Computed values

formula, system, experiment, method, result
(11-20) w-boron nitride surface, 11.5 Å film, -, PBE, surface energy 2.18 J/m²
(110) face-centered cubic palladium surface, 7.0 Å film, "work function = 5.2 eV (single crystal, (110) face, photoemission)", PBE, work function 4.77 eV